First-principles data

Q: What does optB86b-vdW give for a bilayer of α-In2Se3-type Al2Te3 (fourfold side down) in AbBcA BcCaB stacking (atomic planes listed from the bottom, A/B/C for anions and a/b/c for cations) (remark: not checked against measurements; rough, as the gap is nearly or fully closed; sensitive to the choice of valence shells)?
A: The interlayer spacing between the facing atomic planes is 3.391 Å.

Q: What does LDA give for AbA BcB-stacked Janus bilayer MoSSe (S-Mo-Se/Se-Mo-S) (biaxially strained by +4%, stacking written from the bottom layer up, anion sites capitalized) (remark: not checked against measurements)?
A: The interlayer spacing between the facing atomic planes is 3.003 Å, the electrostatic potential step (vacuum above minus below) is -71.8 mV, the interlayer shear mode of rigid layers is 22.8 cm-1, the interlayer breathing mode of rigid layers is 34.3 cm-1, the splitting of the top two valence bands at K is 86 meV and the mean electrostatic potential at the upper layer's atoms minus the lower's is -68.9 mV.

Q: What does optB86b-vdW give for an AbC AbC-stacked parallel MgBr2-on-ZrSe2 heterobilayer (stacking listed bottom to top, anions in uppercase, layers strained to a common in-plane lattice constant) (remark: not checked against measurements; sensitive to the choice of valence shells)?
A: The interlayer spacing between the facing atomic planes is 3.162 Å.

Task: estimate the LDA result for a bilayer of GaSe-type GaInSe2 (Se-In-Ga-Se from the bottom) on SnSe2 in AbC AbbA stacking (stacking listed bottom to top, anions in uppercase, layers strained to a common in-plane lattice constant) (remark: not checked against measurements).
Answer: interlayer spacing between the facing atomic planes 2.828 Å, electrostatic potential step (vacuum above minus below) 338.5 mV, interlayer shear mode of rigid layers 17.3 cm-1 and interlayer breathing mode of rigid layers 26.4 cm-1

Q: What does r²SCAN+rVV10 give for a bilayer of α-In2Se3-type Al2Se3 (fourfold side down) on α-In2Se3-type Al2Se3 (fourfold side up) in AcBbA BaAcB stacking (atomic planes listed from the bottom, A/B/C for anions and a/b/c for cations) (remark: not checked against measurements)?
A: The interlayer spacing between the facing atomic planes is 3.375 Å, the interlayer shear mode of rigid layers is 12.7 cm-1 and the interlayer breathing mode of rigid layers is 26.4 cm-1.

Q: What does optB86b-vdW give for a bilayer of WSiGeN4 (N-Si-N-W-N-Ge-N from the bottom) on WSi2N4 in AbBcBbA BcCaCcB stacking (sites lettered from the bottom, anions in capitals, strained to a common lattice) (remark: not checked against measurements)?
A: The interlayer spacing between the facing atomic planes is 2.990 Å, the electrostatic potential step (vacuum above minus below) is -388.3 mV, the interlayer shear mode of rigid layers is 14.8 cm-1 and the interlayer breathing mode of rigid layers is 26.6 cm-1.

Q: What does r²SCAN+rVV10 give for a bilayer of ZrSSe (Se-Zr-S from the bottom) on ZrS2 in AbC AbC stacking (sites lettered from the bottom, anions in capitals, strained to a common lattice) (remark: not checked against measurements)?
A: The interlayer spacing between the facing atomic planes is 3.045 Å, the electrostatic potential step (vacuum above minus below) is 42.3 mV, the interlayer shear mode of rigid layers is 19.6 cm-1, the interlayer breathing mode of rigid layers is 37.5 cm-1 and the electron transfer from the lower layer to the upper is -0.12 ×10¹² cm⁻².

Task: estimate the LDA result for a bilayer of H-MoSTe (Te-Mo-S from the bottom) on H-MoSTe (S-Mo-Te from the bottom) in AbA BaB stacking (atomic planes listed from the bottom, A/B/C for anions and a/b/c for cations) (remark: not checked against measurements).
Answer: interlayer spacing between the facing atomic planes 3.376 Å, interlayer shear mode of rigid layers 24.3 cm-1 and interlayer breathing mode of rigid layers 31.2 cm-1